Computed values

r²SCAN gives Hf2VCo3 (R-3m) a V NQCC (absolute value) of 0.137 MHz, a V NQR frequency ν$_{NQR}$ (highest line) of 0.029 MHz, a cobalt electric field gradient (V$_{zz}$) of -2.98 ×10²¹ V/m², an EFG asymmetry (Co) of 0.87, a Co NQCC (absolute value) of 30.2 MHz and a Co NQR frequency ν$_{NQR}$ (highest line) of 5.94 MHz.
r2SCAN+U gives SrV2F6 (P-31m) a V NQCC (absolute value) of 0.452 MHz, a V NQR frequency ν$_{NQR}$ (highest line) of 0.097 MHz, a fluorine electric field gradient (V$_{zz}$) of -4.62 ×10²¹ V/m² and an EFG asymmetry (F) of 0.24.
r2SCAN+rVV10 predicts that Rb$_2$BeSe$_2$ (Ibam) has a Be NQCC (absolute value) of 0.073 MHz, a Be NQR frequency ν$_{NQR}$ (highest line) of 0.041 MHz, a selenium electric field gradient (V$_{zz}$) of -9.09 ×10²¹ V/m² and an EFG asymmetry (Se) of 0.25.
r²SCAN gives ScPdGe (P$\bar{6}$m2) a Pd NQCC (absolute value) of 186 MHz, a Pd NQR frequency ν$_{NQR}$ (highest line) of 55.8 MHz, a germanium electric field gradient (V$_{zz}$) of 13.0 ×10²¹ V/m², an EFG asymmetry (Ge) of 0.00, a Ge NQCC (absolute value) of 61.6 MHz and a Ge NQR frequency ν$_{NQR}$ (highest line) of 10.3 MHz.